DFT results

PET-MAD-S 1.6 (machine-learned potential) predicts that Mg2Cd2S3Te [Pm] has a heat of formation of -1.10 eV per atom.